| crystal | case | theory | remark | result |
|---|---|---|---|---|
| dissociation of adsorbed NH<sub>3</sub> into adsorbed NH<sub>2</sub> and H on (CH<sub>3</sub>)<sub>3</sub>CN-precovered Mo(110) (1.7 (CH<sub>3</sub>)<sub>3</sub>CN per nm²) | surface cell area 1.75 nm² | harmonic transition-state theory on r²SCAN+rVV10//rev-vdW-DF2 | the same calculation in rev-vdW-DF2 missed its lab check on clean surfaces' barriers | log10 of the forward rate constant in s⁻¹ at 200 °C 6.6; log10 of the forward rate constant in s⁻¹ at 300 °C 7.6; log10 of the forward rate constant in s⁻¹ at 400 °C 8.2; log10 of the reverse reaction rate per site in s⁻¹ at unit coverages and 300 °C -2.1 |
| surface reaction CH<sub>3</sub>C(C)C(C)CH<sub>2</sub>(ads) + O(ads) → CH<sub>2</sub>C(C)C(C)CH<sub>2</sub>(ads) + OH(ads) on Ru(0001) | - | harmonic transition-state theory on optB88-vdW//rev-vdW-DF2 | the same calculation in rev-vdW-DF2 missed its lab check on barriers | lg(k<sub>f</sub>/s⁻¹) at 200 °C, site-normalised, unit coverages -3.4; lg(k<sub>f</sub>/s⁻¹) at 300 °C, site-normalised, unit coverages -0.6; lg(k<sub>f</sub>/s⁻¹) at 400 °C, site-normalised, unit coverages 1.4; log10 of the reverse reaction rate per site in s⁻¹ at unit coverages and 300 °C 6.1 |